DFT results

compound  case  method  remark  energy relative to AbA BaB stacking [meV per unit cell]  interlayer spacing between the facing atomic planes [Å]
bilayer of H-WSeTe (Te-W-Se from the bottom) on H-WSeTe (Se-W-Te from the bottom) in AbA AcA stacking  stacking notation starts at the bottom, capitals mark anions  LDA  not checked against measurements  95.06  4.158